According to r2SCAN+rVV10, Br6 Cu2 Sn1 (R-3, rhombohedral) has a calculated density of 4.96 g/cm³, a ΔE vs. competing phases of 16 meV atom⁻¹ and an E_coh per atom of 2.83 eV/atom.
At the DFT-r2SCAN level, Ba1 Ca2 F6 (Immm, orthorhombic) shows a calculated density of 3.96 g/cm³, a ΔE vs. competing phases of 55 meV atom⁻¹ and an E_coh per atom of 5.43 eV/atom.
At the DFT-r2SCAN level, La3 Mn4 O12 (I4/mmm, tetragonal) shows a maximum local magnetic moment of 2.64 Bohr magnetons, a volume magnetization μ0M of 0.00 T, a spin polarization ratio at the Fermi energy (absolute value) of 0.0 % and a magnetic energy difference ΔE = E_other − EFM (lowest-energy other order) of -13 meV per magnetic atom.
At the DFT-r2SCAN level, stannite CZGS shows a calculated density of 4.41 g/cm³, a ΔE vs. competing phases of -1 meV atom⁻¹ and an E_coh per atom of 3.68 eV/atom. When it is measured, the density is 4.354 g/cm³ (stannite, 300 K, X-ray).